Computed values

formula & space group & system & method & result \\
\hline
GeS$_2$ & P4$_1$2$_1$2, tetragonal & - & GW (G₀W₀@HSE06) & calculated smallest direct gap 4.155 eV \\
CoNi$_7$ & R$\bar{3}$m, rhombohedral & in the Mn$_7$Co lattice & SevenNet-0 (machine-learned potential) & elastic constant C11 321.4 GPa; elastic constant C12 149.8 GPa; elastic constant C13 93.03 GPa; elastic constant C33 364.0 GPa; elastic constant C44 29.91 GPa \\
Ni$_8$RhMo$_2$ & C2/m, monoclinic & - & DFT-r2SCAN & mean distance from the Mo site to its 12 nearest neighbours 2.547 Å \\
ordered Hf$_{0.75}$Zr$_{0.25}$O$_2$ & I$\bar{4}$2m, tetragonal & +2% equibiaxial strain in (001) & DFT-r2SCAN & strain normal to the (001) plane -0.787 % \\